DFT results

Task: estimate the PBEsol result for orthorhombic TiSiO4 (Cmmm, #65) (on the lattice of SnSiO4).
Answer: computed energy gap 0.95 eV

Task: estimate the HSE06 result for ZrTiTa2Mo6 (Amm2) (-1% biaxial strain in the (001) plane).
Answer: computed energy gap 0.00 eV